{"formula": "Cu2Cr3HfSe8", "sg": "R-3m", "xc": "DFT (r2SCAN)", "D(E_F) [per eV per atom]": 0.31}